Simulation summary

Task: estimate the r2SCAN+rVV10 result for antipolar orthorhombic (Pbca) Hf0.5Zr0.5O2 with Tb on 12.5% of the cation sites and compensating vacancies on 3.12% of the O sites (stress-free, one quasi-random Hf14Zr14Tb4O62 cell).
Answer: CN_eff(Tb) 6.7, average bond distance of Tb to its bonded neighbors 2.305 Å, CN_eff(Hf) 6.6, average bond distance of Hf to its bonded neighbors 2.125 Å, CN_eff(Zr) 6.6 and average bond distance of Zr to its bonded neighbors 2.143 Å